{"formula": "ZnO", "case": "nearest-neighbor Ag_Zn–N_O pair, q = +1, S = 1/2, approximate Cs symmetry", "xc": "r²SCAN on HSE06 geometries", "remark": "this charge is never the stable one; the ground state is unsure", "total silver spin population [electrons]": 0.00, "total nitrogen spin population [electrons]": 0.83, "total oxygen spin population [electrons]": 0.26, "total zinc spin population [electrons]": -0.08}